Relaxed structures from a DFT study of a free-standing (101) film of 8 cation layers cut from polar orthorhombic (Pca21) ZrO2; polar axis c, with 1 × (O replaced by 2 F) on each face per 37 Å² cell, faces named by its polarization as cut

They can include metastable forms, forms that only their symmetry keeps from distorting, and reference structures, such as a clean host or a free molecule. Many lattices were held, and may come from another functional. Learned potentials proposed many of the starting structures, and made any amorphous part.

A film (4 F, 30 O and 16 Zr atoms), relaxed in r2SCAN+rVV10:
50
Lattice="5.0622 0 0 0 7.3253 0 0 0 30.4" pbc="T T F"
F 1.01 7.047 7.013
F 4.508 4.658 8.603
O 2.384 1.939 8.69
Zr 1.169 0.232 8.852
O 5.005 1.953 8.937
Zr 1.184 3.577 9.151
O 1.984 5.545 9.278
O 4.517 7.062 9.949
Zr 3.685 1.768 10.444
Zr 3.617 5.39 10.577
O 2.047 0.492 10.833
O 2.422 3.447 10.806
O 4.956 3.725 10.846
O 4.488 1.281 12.289
O 2.416 5.582 12.271
O 4.944 5.792 12.492
Zr 1.163 0.134 12.641
Zr 1.156 3.904 12.575
O 1.923 2.091 13.136
O 4.469 3.601 13.721
Zr 3.698 5.592 14.173
Zr 3.687 1.815 14.279
O 2.422 7.253 14.326
O 1.954 4.412 14.487
O 4.949 0.152 14.558
O 2.43 2.022 15.971
O 4.516 5.13 15.972
Zr 1.192 0.372 16.2
O 4.949 2.269 16.215
Zr 1.164 3.933 16.306
O 2.016 5.892 16.667
O 4.663 0.09 17.504
Zr 3.709 2.054 17.939
O 2.482 3.76 17.885
Zr 3.672 5.7 17.89
O 2.211 0.61 18.164
O 5.005 4.107 18.271
O 4.895 1.778 19.629
O 2.579 5.719 19.704
O 2.423 2.33 19.931
Zr 1.311 4.1 19.884
Zr 1.429 0.364 20.055
O 0.109 6.125 20.131
Zr 3.799 2.254 21.389
O 5.057 3.865 21.37
O 2.921 0.285 21.486
Zr 3.817 5.636 21.622
O 2.619 4.022 21.766
F 0.425 1.1 21.944
F 4.474 5.985 23.387

A film (4 F, 30 O and 16 Zr atoms), relaxed in r2SCAN+rVV10:
50
Lattice="5.0622 0 0 0 7.3253 0 0 0 30.3" pbc="T T F"
F 0.91 0.519 6.98
F 4.684 2.877 8.504
O 2.485 5.724 8.648
Zr 1.315 0.085 8.798
O 0.05 5.679 8.951
O 2.183 2.074 9.075
Zr 1.283 4.015 9.06
O 4.913 0.577 10.174
Zr 3.792 5.82 10.435
Zr 3.651 2.139 10.537
O 2.563 4.136 10.644
O 2.438 0.053 10.743
O 0.032 3.761 10.765
O 2.439 2.182 12.232
O 4.838 6.054 12.201
Zr 1.209 0.235 12.457
Zr 1.232 3.849 12.491
O 4.972 1.864 12.574
O 2.262 5.606 12.76
O 4.931 4.055 14.02
O 2.46 0.418 14.08
Zr 3.753 2.031 14.241
Zr 3.724 5.72 14.189
O 5 0.014 14.443
O 2.428 3.63 14.408
O 5.04 2.181 15.865
O 2.545 5.877 15.9
Zr 1.229 0.16 16.065
Zr 1.257 3.797 16.12
O 2.518 1.775 16.233
O 0.037 5.455 16.275
O 2.699 3.911 17.567
O 0.002 0.322 17.722
Zr 3.749 5.664 17.815
Zr 3.772 1.952 17.854
O 2.537 0.004 18.074
O 0.125 3.474 18.106
O 4.949 5.762 19.539
O 2.534 2.128 19.565
O 2.419 5.387 19.671
Zr 1.335 0.056 19.775
Zr 1.196 3.7 19.858
O 0.055 1.612 20.114
O 2.8 0.118 21.241
Zr 3.705 5.5 21.247
O 4.94 3.837 21.344
Zr 3.673 2.105 21.508
O 2.505 3.789 21.655
F 0.301 6.644 21.8
F 4.117 1.681 23.32

A film (4 F, 30 O and 16 Zr atoms), relaxed in r2SCAN+rVV10:
50
Lattice="5.0622 0 0 0 7.3253 0 0 0 30.3" pbc="T T F"
F 0.932 0.509 6.982
F 4.738 2.871 8.501
O 2.536 5.722 8.647
Zr 1.368 0.08 8.795
O 0.101 5.676 8.957
O 2.24 2.069 9.064
Zr 1.336 4.012 9.056
O 4.982 0.576 10.186
Zr 3.846 5.814 10.444
Zr 3.706 2.132 10.528
O 2.62 4.128 10.635
O 2.504 0.056 10.737
O 0.09 3.751 10.763
O 2.503 2.18 12.226
O 4.917 6.042 12.197
Zr 1.273 0.237 12.451
Zr 1.295 3.848 12.486
O 5.041 1.867 12.584
O 2.343 5.602 12.743
O 5.007 4.059 14.031
O 2.534 0.411 14.071
Zr 3.822 2.031 14.249
Zr 3.79 5.719 14.187
O 0.01 0.013 14.437
O 2.496 3.629 14.398
O 0.04 2.186 15.879
O 2.615 5.864 15.895
Zr 1.313 0.15 16.048
Zr 1.321 3.802 16.105
O 2.589 1.766 16.223
O 0.109 5.466 16.281
O 2.77 3.893 17.531
O 0.123 0.336 17.727
Zr 3.834 5.613 17.84
Zr 3.832 1.953 17.864
O 0.147 3.538 18.118
O 2.663 7.324 18.052
O 2.505 2.124 19.523
O 2.4 5.371 19.641
O 4.937 5.829 19.638
Zr 1.372 0.068 19.66
Zr 1.177 3.701 19.905
O 0.014 1.566 20.094
O 2.687 0.108 21.24
O 4.855 3.798 21.316
Zr 3.64 5.48 21.31
Zr 3.625 2.056 21.499
O 2.434 3.746 21.663
F 0.04 6.503 22.18
F 4.066 1.706 23.318

A film (4 F, 30 O and 16 Zr atoms), relaxed in r2SCAN+rVV10:
50
Lattice="5.0622 0 0 0 7.3253 0 0 0 30.4" pbc="T T F"
F 0.918 0.512 7.021
F 4.706 2.876 8.548
O 2.507 5.723 8.69
Zr 1.337 0.081 8.837
O 0.072 5.676 8.999
O 2.207 2.072 9.11
Zr 1.307 4.015 9.101
O 4.94 0.577 10.214
Zr 3.817 5.819 10.485
Zr 3.678 2.136 10.569
O 2.591 4.131 10.68
O 2.466 0.055 10.782
O 0.062 3.755 10.811
O 4.881 6.053 12.241
O 2.484 2.182 12.275
Zr 1.249 0.234 12.503
Zr 1.269 3.843 12.533
O 5.02 1.863 12.626
O 2.309 5.602 12.792
O 2.504 0.414 14.121
O 4.976 4.057 14.067
Zr 3.762 5.715 14.227
Zr 3.796 2.03 14.286
O 5.044 0.004 14.49
O 2.473 3.632 14.451
O 0.026 2.177 15.907
O 2.603 5.882 15.947
Zr 1.272 0.153 16.112
Zr 1.31 3.791 16.171
O 2.565 1.77 16.274
O 0.101 5.453 16.337
O 2.773 3.908 17.599
O 0.047 0.32 17.773
Zr 3.821 1.952 17.89
Zr 3.801 5.673 17.866
O 2.583 0.005 18.123
O 0.203 3.444 18.156
O 2.613 2.132 19.617
O 5.013 5.75 19.586
O 2.484 5.375 19.715
Zr 1.394 0.045 19.832
Zr 1.256 3.688 19.914
O 0.14 1.605 20.193
O 2.867 0.11 21.286
Zr 3.766 5.491 21.297
O 5.001 3.831 21.401
Zr 3.736 2.101 21.562
O 2.565 3.786 21.71
F 0.369 6.628 21.85
F 4.15 1.668 23.379
